HfNbGaC (No. 6)
functional: DFT (r2SCAN)
average of the 3 shortest interatomic distances from the Hf site: 2.255 Å